## YSc$_{2}$AgC (P4/mmm)
r2SCAN results
ε$_{2}$^inter(0.5 eV): 27
ε$_{2}$^inter(0.75 eV): 16
ε$_{2}$^inter(1 eV): 12
ε$_{2}$^inter(1.25 eV): 12
ε$_{2}$^inter(1.5 eV): 14
ε$_{2}$^inter(2 eV): 15

## bismuth zinc titanate (Bi$_{2}$ZnTiO$_{6}$) (Cm)
r2SCAN+rVV10 results
nearest-neighbour Ti–O distance: 1.70 Å
nearest-neighbour Zn–O distance: 1.96 Å
nearest-neighbour Bi–O distance: 2.15 Å

## SrIrGe (P4/nmm)
r2SCAN+rVV10 results
incompressibility: 38 GPa

## V$_{7}$Co (I4/mmm)
r2SCAN results
avg. spin mag. moment per Co integration sphere: 1.03 μB